amorphous InGaZnO_x (In/Ga/Zn molar ratio 1/3/6), Ga atom (neighbours O at 1.82, 1.82 and 1.82 Å; nearest metal Zn at 2.97 Å; 1.83 Å from the defect) with the most spin in its sphere at an O vacancy (charge +1; the missing O was bonded to 1 Ga and 3 Zn; nearest metals Ga at 1.8 Å, Zn at 1.9 Å, Zn at 2.3 Å, Zn at 2.7 Å and Zn at 3.0 Å) / LAK on r2SCAN geometries (remark: a learned potential made the glass; this form is never the stable one in HSE06) / s-orbital spin population in the atom's PAW sphere: 0.057 electrons / p component of the local spin magnetization in the PAW sphere: 0.083 electrons / spin-up minus spin-down d occupation in the atom's PAW sphere: 0.011 electrons
am-In$_2$O$_3$, In atom (neighbours O at 2.05, 2.10, 2.16 and 2.27 Å; nearest metal In at 3.13 Å; 2.23 Å from the defect) with the most spin in its sphere at an O vacancy (charge +1; the missing O was bonded to 4 In; nearest metals In at 1.9 Å, In at 2.2 Å, In at 2.3 Å, In at 2.6 Å and In at 3.6 Å) / HSE06 on r2SCAN geometries (remark: a learned potential made the glass; it may ionize in a larger cell; this form is never the stable one in HSE06) / s-orbital spin population in the atom's PAW sphere: 0.080 electrons / p component of the local spin magnetization in the PAW sphere: 0.070 electrons / spin-up minus spin-down d occupation in the atom's PAW sphere: 0.005 electrons
amorphous InGaZnO_x (In/Ga/Zn molar ratio 3/2/1), O atom (neighbours Ga at 1.80 Å (which has 3 O), Ga at 1.88 Å (5 O), Zn at 2.05 Å (4 O); 1.83 Å from the defect) at an O vacancy (charge +1; the missing O was bonded to 1 In, 1 Ga and 1 Zn; nearest metals Zn at 2.1 Å, In at 2.4 Å, Ga at 2.4 Å, Ga at 2.6 Å and Zn at 3.2 Å) / LAK on r2SCAN geometries (remark: a learned potential made the glass; this form is never the stable one in HSE06) / s-orbital spin population in the atom's PAW sphere: 0.005 electrons / p component of the local spin magnetization in the PAW sphere: 0.068 electrons
a-InGaZnO$_4$ (cooling rate 270 K/ps), O atom (neighbours Ga at 1.89 Å (which has 3 O), Zn at 2.03 Å (4 O), Ga at 2.10 Å (5 O), In at 2.28 Å (6 O); 2.68 Å from the defect) at an O vacancy (charge +1; the missing O was bonded to 1 In, 1 Ga and 2 Zn; nearest metals Ga at 1.7 Å, In at 2.4 Å, Zn at 2.4 Å, Zn at 2.9 Å and Zn at 3.4 Å) / r2SCAN (remark: a learned potential made the glass; the structure isn't a minimum in HSE06; this form is never the stable one in HSE06) / s-orbital spin population in the atom's PAW sphere: 0.005 electrons / p component of the local spin magnetization in the PAW sphere: 0.047 electrons
amorphous InGaZnO_x (In/Ga/Zn molar ratio 1/3/2), In atom (neighbours O at 2.08, 2.13 and 2.13 Å; nearest metal Ga at 3.01 Å; 1.65 Å from the defect) with the most spin in its sphere at an O vacancy (charge +1; the missing O was bonded to 2 In, 1 Ga and 1 Zn; nearest metals In at 1.7 Å, Ga at 1.8 Å, Zn at 2.6 Å, In at 2.6 Å and Ga at 3.7 Å) / HSE06 on r2SCAN geometries (remark: a learned potential made the glass; this form is never the stable one in HSE06) / s-orbital spin population in the atom's PAW sphere: 0.114 electrons / p component of the local spin magnetization in the PAW sphere: 0.088 electrons / spin-up minus spin-down d occupation in the atom's PAW sphere: 0.009 electrons
amorphous ternary oxide containing indium and zinc in a mole ratio of 2 to 1, In atom (neighbours O at 2.07, 2.10 and 2.14 Å; nearest metal Zn at 2.90 Å; 1.77 Å from the defect) with the most spin in its sphere at an O vacancy (charge +1; the missing O was bonded to 2 In and 2 Zn; nearest metals In at 1.8 Å, Zn at 2.3 Å, Zn at 2.6 Å, In at 2.6 Å and Zn at 3.3 Å) / r2SCAN (remark: a learned potential made the glass; it may ionize in a larger cell; this form is never the stable one in HSE06) / s-orbital spin population in the atom's PAW sphere: 0.130 electrons / p component of the local spin magnetization in the PAW sphere: 0.078 electrons / spin-up minus spin-down d occupation in the atom's PAW sphere: 0.004 electrons
amorphous In-Ga-Zn oxide (In:Ga:Zn = 5:1:6), In atom (neighbours O at 2.08, 2.13, 2.15, 2.15, 2.26 and 2.37 Å; nearest metal Zn at 3.03 Å; 3.13 Å from the defect) at interstitial H (charge 0; as H on metal; nearest metals Zn at 1.7 Å, In at 2.5 Å, Zn at 3.1 Å, In at 3.1 Å and In at 3.3 Å) / r2SCAN (remark: a learned potential made the glass; the structure isn't a minimum in HSE06; this form is never the stable one in HSE06) / s-orbital spin population in the atom's PAW sphere: -0.002 electrons / p component of the local spin magnetization in the PAW sphere: -0.002 electrons / spin-up minus spin-down d occupation in the atom's PAW sphere: 0.000 electrons
amorphous InGaZnO_x (In/Ga/Zn molar ratio 1/4/1), O atom (neighbours Ga at 1.94 Å (which has 5 O), Ga at 2.00 Å (4 O), Zn at 2.02 Å (5 O), Zn at 2.06 Å (5 O); 2.85 Å from the defect) at an O vacancy (charge +1; the missing O was bonded to 3 Ga; nearest metals Ga at 1.8 Å, Ga at 2.0 Å, Ga at 2.2 Å, Ga at 3.1 Å and Zn at 3.1 Å) / LAK on r2SCAN geometries (remark: a learned potential made the glass; it may ionize in a larger cell; this form is never the stable one in HSE06) / s-orbital spin population in the atom's PAW sphere: 0.012 electrons / p component of the local spin magnetization in the PAW sphere: 0.044 electrons
amorphous Ga-Zn oxide (Ga:Zn = 1:1), Zn atom (neighbours O at 1.90, 1.94, 2.02 and 2.15 Å; nearest metal Ga at 3.05 Å; 6.2 Å from the defect) at an O vacancy holding one H (charge 0; as H on metal; the missing O was bonded to 1 Ga and 3 Zn; nearest metals Zn at 1.7 Å, Zn at 2.0 Å, Ga at 2.2 Å, Zn at 2.3 Å and Ga at 3.3 Å) / LAK on r2SCAN geometries (remark: a learned potential made the glass; this form is never the stable one in HSE06) / s-orbital spin population in the atom's PAW sphere: 0.004 electrons / p component of the local spin magnetization in the PAW sphere: 0.003 electrons / spin-up minus spin-down d occupation in the atom's PAW sphere: 0.002 electrons
amorphous ternary oxide containing indium and gallium in a mole ratio of 1 to 2, Ga atom (neighbours O at 1.86, 1.87, 1.88, 1.94 and 2.35 Å; nearest metal Ga at 3.10 Å; 2.8 Å from the defect) at interstitial H (charge 0; as H on metal; nearest metals Ga at 2.0 Å, Ga at 2.7 Å, Ga at 2.8 Å, Ga at 3.0 Å and Ga at 3.1 Å) / HSE06 on r2SCAN geometries (remark: a learned potential made the glass; this form is never the stable one in HSE06) / s-orbital spin population in the atom's PAW sphere: -0.001 electrons / p component of the local spin magnetization in the PAW sphere: -0.001 electrons / spin-up minus spin-down d occupation in the atom's PAW sphere: -0.001 electrons
amorphous ternary oxide containing indium and gallium in a mole ratio of 2 to 1, In atom (neighbours O at 2.00, 2.07, 2.12, 2.15, 2.34 and 2.45 Å; nearest metal In at 2.96 Å; 5.21 Å from the defect) at an O vacancy (charge +1; the missing O was bonded to 2 In and 1 Ga; nearest metals Ga at 1.8 Å, In at 2.2 Å, In at 2.6 Å, In at 3.2 Å and In at 3.4 Å) / r2SCAN (remark: a learned potential made the glass; it may ionize in a larger cell; this form is never the stable one in HSE06) / s-orbital spin population in the atom's PAW sphere: 0.004 electrons / p component of the local spin magnetization in the PAW sphere: 0.002 electrons / spin-up minus spin-down d occupation in the atom's PAW sphere: 0.001 electrons
amorphous InGaZnO_x (In/Ga/Zn molar ratio 1/2/1), O atom (neighbours Ga at 1.82 Å (which has 3 O), Zn at 1.88 Å (4 O), Zn at 2.06 Å (4 O); 3.15 Å from the defect) at an O vacancy (charge +1; the missing O was bonded to 1 In, 2 Ga and 1 Zn; nearest metals Ga at 1.9 Å, Zn at 2.0 Å, In at 2.3 Å, Ga at 2.5 Å and Ga at 3.1 Å) / r2SCAN (remark: a learned potential made the glass; this form is never the stable one in HSE06) / s-orbital spin population in the atom's PAW sphere: 0.003 electrons / p component of the local spin magnetization in the PAW sphere: 0.061 electrons